DFT results

## amorphous SiO2 with 4.1 OH per nm², WF6 adsorbed on a full inhibitor layer of bis(dimethylamino)dimethylsilane (bound by SiMe2(NMe2)2 + H* → SiC4H12N* + C2H7N; 2.1 per nm²), 1.45 nm² cell, gas at 10 Pa
transition-state theory on r2SCAN+rVV10 results
remark: not checked against measurements; one patch of a glass that a learned potential made; the slab has a lower form; with estimated vibrations
log₁₀ of the equilibrium fractional surface coverage of the undissociated molecule at 400 °C, reactions excluded: -9.2